RuTi [Pm-3m, #221], dissolved Al, Δμi ≤ 0 and vacancy E_f ≥ 0 as the only bounds on the rich limits, no limits from other compounds
functional: optB86b-vdW on r2SCAN geometries
remark: the same calculation in r2SCAN missed its lab check; this route is in doubt
equilibrium activation energy of diffusion by Ru vacancies, from its most stable site (Ru-rich): 9.61 eV
equilibrium activation energy of diffusion by Ti vacancies, from its most stable site (Ru-rich): 4.74 eV
equilibrium activation energy of diffusion by Ru vacancies, from its most stable site (Ti-rich): 5.20 eV
equilibrium activation energy of diffusion by Ti vacancies, from its most stable site (Ti-rich): 6.44 eV

NH2/NH-terminated amorphous Si3N4 after structural rearrangement, one impact of a neutral 25 eV Ar atom, incident along the normal, on a line that passes 1.32 Å from N 3.1 Å below the top and 1.86 Å from N 2.8 Å below the top, slab at 0 K, at the moment of the greatest force on the projectile
functional: r2SCAN+rVV10 on r2SCAN geometries
remark: not checked against measurements; one trajectory, not a mean; a learned potential made the glass
potential energy (relative to the slab at rest and the projectile far away): 13.69 eV

amorphous Ga2O3, O atom (of a hydroxyl; neighbours Ga at 1.85 Å (which has 4 O), Ga at 1.94 Å (5 O); H at 1.008 Å; 1.01 Å from the defect) at interstitial H (charge +1; as a hydroxyl; nearest metals Ga at 2.2 Å, Ga at 2.3 Å, Ga at 2.6 Å, Ga at 2.9 Å and Ga at 2.9 Å)
functional: DFT (r2SCAN)
remark: not checked against measurements; a learned potential made the glass; includes a lasting rearrangement of the glass; without the cell's charged background, about 0.2 eV higher per unit of positive charge; with the core hole its sign may differ
initial-state O 1s binding-energy shift (relative to its element's mean in the defect-free film): 0.18 eV
initial-state O 1s binding-energy shift (relative to the same atom without the defect): 0.27 eV

a free-standing (001) film of 6 cation layers cut from polar orthorhombic (Pca21) HfO2, polar axis c, 1×2 cell, with 2 × (OH⁻ added on the positive face and H⁺ added on the negative face), doped with 2 Sm for Hf and 1 O vacancy per 52 Å² cell, dopants in the outermost cation layer at the polarization's positive face
functional: r2SCAN+rVV10
remark: this method missed its lab check; includes a lasting rearrangement of the host; the doped film is only metastable with the dopants in the middle
segregation energy from the film's middle (negative if favorable): -0.511 eV per Sm

low-density amorphous InGaZnO4 (5.24 g/cm³), O atom (bonded to 1 In and 3 Zn; 3.32 Å from the defect) at interstitial H (charge -1; as H on metal; nearest metals Zn at 1.8 Å, In at 1.9 Å, In at 2.8 Å, Ga at 2.8 Å and In at 3.1 Å)
functional: DFT (r2SCAN)
remark: such values missed their lab check; a learned potential made the glass; usually not the lowest form at this charge
quadrupole coupling C_Q of ¹⁷O: 2.64 MHz
field-gradient asymmetry η: 0.48

V_OH defect (one H inside an O vacancy) in a-In-Ga-Zn-O with In:Ga:Zn = 1:3:2, averaged over sites
functional: HSE06 (relaxed in HSE06)
remark: a learned potential made the glass; not checked against measurements; leaves out levels buried in the valence band, so may be too shallow; some of its traps are shallow in r2SCAN, and may ionise in a larger cell
filled Kohn-Sham defect level relative to the conduction band minimum (charge -1): -1.29 eV

amorphous SiO2 with 4.1 OH per nm², reaction [C6H4N3]* + HfCl4 → Cl* + [C6H4N3]HfCl3 at a full inhibitor layer of benzotriazole (bound by benzotriazole + OH* → C6H4N3* + H2O; 2.1 per nm²), 1.45 nm² cell
functional: r2SCAN+rVV10
remark: an unconfirmed saddle; one patch of a glass that a learned potential made; the slab has a lower form
reacting Hf-N distance at the transition state: 2.15 Å
reacting Cl-Si distance at the transition state: 2.14 Å
reacting Hf-Cl distance at the transition state: 4.14 Å
reacting N-Si distance at the transition state: 3.31 Å

one Cl atom filling a single Si vacancy 4.4 Å beneath the Co/Si-terminated (100) facet of CoSi
functional: rev-vdW-DF2
remark: this method missed its lab check on pure metals; the clean slab may be magnetic; run without spin, though it may be magnetic
substitution energy (Cl taken from gaseous HCl minus ½ H2, Si returned to solid Si): 4.76 eV

ZrCl(H2O)7³⁺ (aq), dodecahedral, S = 0
functional: B3LYP-D4/C-PCM with no outer waters
O-H bond length of the most positive H: 0.973 Å
zero-point energy: 467.6 kJ/mol
coordination number of Zr: 8

reaction MoO2(acac)2(g) + Zn(C2H5)2(g) → Mo(s) + Zn(g) + CHCCCH(g) + 2 C2H4(g) + 6 CO(g) + 7 H2(g), acac: acetylacetonate
functional: ωB97M(2) with measured sublimation enthalpies
remark: the same calculation in ωB97M-V missed its lab check
reaction enthalpy at 298 K: 13.30 eV

GaAs [F-43m], ordered alloy with P on 1 of 8 As sites, neutral Ga8As7P cell of symmetry F-43m, in tension along [111], other stresses relaxed
functional: DFT (r2SCAN)
transverse strain (along [1-10], at 1% tensile strain): -0.2 %
transverse strain (along [1-10], at 2.5% tensile strain): -0.4 %
transverse strain (along [1-10], at 5% tensile strain): -0.7 %
transverse strain (along [1-10], at 7.5% tensile strain): -1.0 %
transverse strain (along [1-10], at 10% tensile strain): -1.2 %
transverse strain (along [1-10], at 12.5% tensile strain): -1.3 %

zinc-blende SiGe [F-43m], P on Ge's site next to interstitial H, an ordered alloy, charge 0
functional: DFT (r2SCAN)
Bader charge of Ge (one atom 6.1 Å from the defect's centre): -0.38 e

B-Nb2O5 [C2/c, #15], phosphorus dopant on a niobium site
functional: DFT (r2SCAN)
Bader charge of the P atom (defect charge +4): 3.88 e
Bader charge of the P atom (defect charge +2): 3.89 e
Bader charge of the P atom (defect charge 0): 3.85 e
Bader charge of the P atom (defect charge -2): 2.56 e

Cl doping on the O site in an amorphous Al2O3 capacitor stack with Ru(0001) electrodes on both sides, at interface 1, 2.0 Å away from the last atomic plane of the electrode, bonded to 2×Al and 1×Ru, 10.5×10¹³ cm⁻²
functional: hybrid DFT (HSE06)
remark: one site in one model; the defect moves or rebonds away from this site; run without spin; not checked against measurements
formation energy at the electrode's Fermi level (against Cl2 molecules and O2 molecules): 1.10 eV

gaseous AlHBr2⁻, doublet, anion of: dibromohydridoaluminium
functional: ωB97X-D3(BJ)
Hirshfeld charge on the Al atom: -0.01 e
Hirshfeld charge on the H atom: -0.22 e
Hirshfeld charge on each Br atom: -0.39 e
Hirshfeld spin population on the Al atom: 0.76
Hirshfeld spin population on the H atom: 0.07
Hirshfeld spin population on each Br atom: 0.08

a-InZnO (In:Zn = 1:1), O atom (bonded to 3 In at 2.08 to 2.12 Å), quenched sample no. 1, free of defects
functional: DFT (r2SCAN)
remark: such values missed their lab check; a learned potential made the glass
quadrupole coupling C_Q of ¹⁷O: 4.29 MHz
field-gradient asymmetry η: 0.84

Σ3 (110)/(114)[1-10] asymmetric tilt grain boundary in L12 Al3Sc
functional: RPBE
remark: not checked against measurements; a lower structure may exist
grain boundary energy: 0.553 J/m²

monoclinic HfO2, vacancy on the hafnium sublattice, spin state with total moment 1 μB for defect charge +1 and 0 μB for defect charge 0
functional: hybrid DFT (HSE06)
remark: the same atoms are lower as another defect; from an extrapolated curve; such values missed their lab check
relaxation energy (charge +1, from the geometry of charge 0): 1.11 eV
Huang Rhys factor (charge +1, from the geometry of charge 0): 33

clean NiSi(010) surface (indexed in Pnma with b as the shortest axis), reacted BF3 (split into BF2 (on Si) and F (on Si)), areal coverage of 0.89 per square nanometer
functional: r2SCAN on r2SCAN+rVV10 geometries
remark: the thin slab distorts; the surface is metastable, as it has a lower form; other products may be lower
work function with the adsorbate: 5.16 eV

BHOC(CH3)(CHC(CH3)(O)) adsorbed on the Rh (111) facet
functional: rev-vdW-DF2
shortest bond from adsorbate B to surface Rh: 2.09 Å
shortest bond from adsorbate H to surface Rh: 1.68 Å
shortest bond from adsorbate C to surface Rh: 2.11 Å
shortest bond from adsorbate O to surface Rh: 2.17 Å
B-H bond length within the adsorbate: 1.46 Å
B-O bond length within the adsorbate: 1.38 Å

CH3N(ads) → CH3(ads) + N(ads) on the Ru(10-15) surface
functional: harmonic transition-state theory on RPBE//rev-vdW-DF2
log10 of the forward rate constant in s⁻¹ (200 °C): -0.9
log10 of the forward rate constant in s⁻¹ (300 °C): 1.6
log10 of the forward rate constant in s⁻¹ (400 °C): 3.4
log10 of the backward rate constant in s⁻¹ (300 °C, per site at unit coverages): -3.1

face-centered cubic Al, silver–vacancy pair moving on the aluminum sublattice, path: the lowest for long-range travel
functional: RPBE
remark: the same calculation in PBEsol missed its lab check
lowest principal value of the saddle's elastic dipole less the ground state's orientation average (positive if it expands the crystal): -0.1 eV
middle principal value of the saddle's elastic dipole less the ground state's orientation average (positive if it expands the crystal): 0.9 eV
highest principal value of the saddle's elastic dipole less the ground state's orientation average (positive if it expands the crystal): 4.3 eV

amorphous carbon-doped silicon oxide (SiCOH) with a methyl/Si molar ratio of two thirds (represented by Si27C18O45H54), reaction Si-CH3 + H2S → Si-SH + CH4 of one molecule with one Si-CH3 bond, one bond chosen for a low TS, 1.83 Å long, coordination 3 O + 1 C at the attacked Si and 3 H + 1 Si at the leaving C, angles to the bond at that C 111°, 111°, 111°
functional: PBE0-D3(BJ) on r2SCAN+rVV10 geometries
remark: the glass is a bond-switching model
computed gap of the cell at Γ (before the molecule comes): 7.88 eV
computed gap of the cell at Γ (with the molecule beside it, before it reacts): 6.67 eV
computed gap of the cell at Γ (at the transition state): 5.86 eV
computed gap of the cell at Γ (in the product): 6.69 eV

process CFBr(g) + e⁻ → CBr(g) + F⁺(g) + 2e⁻
functional: B2GP-PLYP-D3(BJ)//ωB97X-D3(BJ)
remark: this method's mean absolute error is over its lab check's limit
thermochemical threshold energy at 0 K: 22.25 eV

a-In–Ga–Zn–O with cation ratio In:Ga:Zn = 4:1:1, O atom (neighbours In at 2.05 Å (which has 5 O), In at 2.11 Å (6 O), Zn at 2.16 Å (5 O), In at 2.19 Å (6 O)), no defects, quench #3, broadening = 1 eV, energy calibrated to expt. ZnO peak
functional: r2SCAN with half a core hole
remark: not checked against measurements; a learned potential made the glass
peak cross-section of the O K-edge absorption (1st of 3 peaks): 0.99 Mb
peak cross-section of the O K-edge absorption (2nd of 3 peaks): 0.83 Mb
peak cross-section of the O K-edge absorption (3rd of 3 peaks): 0.49 Mb

clean W(110) surface, (tert-butylimido)tris(dimethylamido)tantalum adsorbed on a full inhibitor layer of butanethiol (bound by BuSH → C4H9* + S* + ½ H2; 2.7 per nm²), slab cell with a surface area of 1.48 nm²
functional: r2SCAN+rVV10
remark: not checked against measurements
molecular adsorption energy (negative if bound): -0.92 eV

Fe on W's site beside a vacancy of S in free-standing monolayer 2H-WS2
functional: hybrid DFT (HSE06)
remark: such sites, shapes and spins missed their lab check
distance from the Fe atom to its nearest neighbour, S (charge +1): 2.28 Å
Bader charge of the Fe atom (charge +1): 0.83 e
distance from the Fe atom to its nearest neighbour, S (charge 0): 2.28 Å
Bader charge of the Fe atom (charge 0): 0.98 e
net spin moment (charge -1): 3 μB
distance from the Fe atom to its nearest neighbour, S (charge -1): 2.28 Å

F occupying the oxygen site in amorphous 1:2:1 In-Ga-Zn oxide, O site, pre-defect bonds 1.87/1.91 Å to Zn and 1.99 Å to In, EF = EC, vs. ½F2 and ½O2
functional: HSE06 (relaxed in HSE06)
remark: a learned potential made the glass; not checked against measurements; one site in one model; the ion has left its site, so it's more like an interstitial near a neutral vacancy; includes a lasting rearrangement of the glass
formation energy (charge -1): -0.23 eV

aqueous cleavage of the Zn-O bond of Zn(OH)(H2O)2-OZn(OH)(H2O)2 (a cluster model of an oxide of In, Ga, Zn or Sn, such as IGZO or ITO) by acid hydrolysis with H3O⁺, reactants plus 3 explicit H2O, etchant conc. 1 M, hydrolysis route
functional: B3LYP-D4/C-PCM
remark: this method missed its lab check; a structure keeps a stray imaginary mode; the metal has fewer neighbors than in many solids, so may react far more easily than its film; the metal may hold too few waters; ωB97M-V's barriers on metals are below measured ones; forms with a further bridge, which can be much lower, were left out
Gibbs energy rise at 25 °C (between the two points that set ωB97M-V's barrier): 32.5 kJ/mol

the aqueous equilibrium [InCl(H2O)5]²⁺ ⇌ [InCl(OH)(H2O)4]⁺ + H⁺
functional: r2SCAN-D4/SMD//B3LYP-D4 with 12 explicit outer waters
remark: the same calculation in ωB97M-V/SMD missed its lab check; the method's mean absolute error on like measurements is 2.6 log units
pKa at 25 °C: 1.6

two-atom system of uncharged Cr and Ag in free space, head-on approach along the lowest potential curve found, at the stated c.m. energy
functional: scalar-relativistic r2SCAN
remark: not checked against measurements
distance of closest approach (at 1 eV): 1.945 Å
distance of closest approach (at 3 eV): 1.811 Å
distance of closest approach (at 10 eV): 1.583 Å
distance of closest approach (at 30 eV): 1.339 Å
distance of closest approach (at 100 eV): 1.054 Å
distance of closest approach (at 300 eV): 0.818 Å

the gas-phase reaction Ge(hmds)2 + NH3 → Ge(NH2)(hmds) + SiMe3(NHSiMe3), hmds: bis(trimethylsilyl)amido
functional: PBE0-D3(BJ)
magnitude of the transition state's imaginary frequency: 1302 cm-1
N-H distance in the transition state (breaking bond): 1.265 Å
Ge-N distance in the transition state (breaking bond): 2.291 Å
N-H distance in the transition state (forming bond): 1.323 Å
Ge-N distance in the transition state (forming bond): 2.045 Å